Simulation summary

DFT-LDA gives SnPb3STe2Se [Pm, #6] (remark: doubtful: the gap is so narrow that the bands may be inverted) a hole conductivity effective mass (directional harmonic mean) of 0.287 mₑ.
TM predicts that Ti2IrCu5 [C222, #21] has a density of states N(E) averaged over approximately E_F ± 0.2 eV of 0.553 states/eV per atom.
DFT (PBEsol) gives CdZn3Se2Te2 [Pm] (-1.2% biaxial strain in the (010) plane) (remark: without LO-TO splitting) an ω_max(Γ) of 218 1/cm.
optB88-vdW predicts that TaHfMoRh [P4mm, #99] (remark: doubtful) has an average Fermi velocity of 3.231 10⁵ m/s.
MACE-MPA-0 (machine-learned potential) gives Ga5AlAs2Sb4 [P3m1, #156] (remark: without LO-TO splitting) an ω_max(Γ) of 297 1/cm.
Measurements on HfS2 (P-3m1) find a band gap of 1.96 eV (n-type). SOGGA11-X gives 1T-HfS2 [P-3m1] a calculated E_g of 3.49 eV.
SevenNet-l3i5 (machine-learned potential) predicts that In4AlSb4As [Imm2, #44] has a formation energy per atom of -0.15 eV atom⁻¹.
HSE06 hybrid DFT predicts that Mn2CdGe [I4mm, #107] (remark: doubtful: the cells may be in different spin or electronic states, so their differences needn't come from the stated change) has an average volume per atom of 14.8 Å^3/atom.
In experiments on unstrained SiC (2H, P63mc), the band gap is 3.2 eV. AM05 gives 2H-SiC (-4.5% [0001] uniaxial strain, lateral dimensions fixed) a calculated E_g of 2.05 eV.
HSE06 hybrid DFT gives PtAl6Si2 [P-62m, #189] a density of states N(E) averaged over approximately E_F ± 0.2 eV of 0.228 states/eV per atom.
HISS predicts that Ba2Pb2SbSe2Br [I4/mmm, #139] has a hole conductivity effective mass (directional harmonic mean) of 0.383 mₑ.
MACE-MPA-0 (machine-learned potential) gives Lu4Pt4AlGa [C2/m, #12] a Voigt–Reuss–Hill shear modulus of 38.66 GPa, a VRH-averaged elastic modulus E of 104.7 GPa, a highest Γ-point phonon frequency of the simulation cell of 347.4 1/cm, an alloy formation enthalpy from the Immm parent compounds Lu2Pt2Al and Lu2Pt2Ga of -3.374 meV/atom, a Poisson's ratio (Voigt–Reuss–Hill average) of 0.354 and an aggregate compressional wave velocity V_P of 3.611 km s⁻¹.
r2SCAN meta-GGA predicts that Mg2AgZn3 [R-3m, #166] has a formation energy per atom of -0.17 eV atom⁻¹.
r2SCAN meta-GGA gives ordered W2Al0.5Ga0.5 [Cmmm, #65] a density ρ of 14.87 g/cc, a ⟨d_NN⟩ of 2.696 Å, a mean separation ⟨d⟩ between aluminum and its 10 closest neighbors of 2.774 Å and a mean separation ⟨d⟩ between gallium and its 10 closest neighbors of 2.777 Å.
HSE06 hybrid DFT predicts that BaNaMg2In2 [P-3m1] has a calculated E_g of 0.00 eV.
HSE06 hybrid DFT predicts that HfPtNiGa [P-6m2] has a lowest zone-centre optic mode frequency (negative when imaginary) of 78.69 1/cm.